LuBiSe3 [Fddd, no. 70]
functional: r2SCAN+rVV10
mass density: 7.03 g/cm^3
energy above the lowest-energy combination of other phases: 28 meV atom⁻¹
cohesive energy: 4.29 eV atom⁻¹

CuSn2P2 [R-3m]
functional: DFT-PBE
mass density: 5.90 g/cm^3
energy above the lowest-energy combination of other phases: 164 meV atom⁻¹
cohesive energy: 3.29 eV atom⁻¹
DOS(E_F): 0.39 per eV per atom